{"formula": "rhodium aluminide", "sg": "Pm-3m, no. 221", "case": "Ru solute, element-rich limits at μ_i = μ_i(pure element) or where a vacancy formation energy reaches zero, other compounds neglected", "xc": "optB86b-vdW on r2SCAN geometries", "remark": "the same calculation in r2SCAN missed its lab check", "equilibrium activation energy of diffusion by Rh vacancies, from its most stable site (Rh-rich) [eV]": 5.66, "equilibrium activation energy of diffusion by Rh vacancies, from its most stable site (Al-rich) [eV]": 3.93}